Simulation summary

Compound; Space group; Case; Functional; ε_zz (z normal to the (0001) plane) [%]
In4Se3S; P3m1; -2% biaxial strain in the (0001) plane; PBE+D3(BJ); 1.329